Calculated properties

| formula | case | functional | remark | result |
|---|---|---|---|---|
| amorphous SiO2 with 4.1 OH/nm² | reaction O-H* + Mo(NMe2)4 → O-Mo(NMe2)3* + HNMe2 (Mo(NMe2)4 = tetrakis(dimethylamido)molybdenum) at a full inhibitor layer of (dimethylamino)trimethylsilane (bound by SiMe3(NMe2) + H* → SiC3H9* + C2H7N; 2.8 per nm²), less one molecule per cell,, in-plane cell area 1.45 nm², pressure of the gas 10 Pa | transition-state theory on r2SCAN+rVV10 | not checked against measurements; its electronic state is in doubt; one patch of a glass that a learned potential made; the slab has a lower form; with estimated vibrations | Arrhenius desorption energy E_des of the gaseous product, T = 250 °C 0.65 eV; log10 of the prefactor of desorption of the gaseous product in s⁻¹ at 250 °C 18.9; log10 k in s⁻¹ for the product desorption step at 250 °C 12.7 |
| amorphous Al2O3 with 7.2 OH/nm² | reaction Mo(MeCp)(CO)2(NO) → Mo(MeCp)(CO)(NO)* + CO (Mo(MeCp)(CO)2(NO) = dicarbonyl(methylcyclopentadienyl)(nitrosyl)molybdenum) at a full inhibitor layer of (dimethylamino)trimethylsilane (bound by SiMe3(NMe2) + H* → SiC3H9* + C2H7N; 2.7 per nm²), less one molecule per cell,, in-plane cell area 1.11 nm², pressure of the gas 10 Pa | transition-state theory on optB88-vdW//r2SCAN+rVV10 | not checked against measurements; one patch of a glass that a learned potential made; the slab has a lower form; with estimated vibrations | Arrhenius desorption energy E_des of the gaseous product, T = 250 °C 0.37 eV; log10 k in s⁻¹ for the product desorption step at 250 °C 10.3 |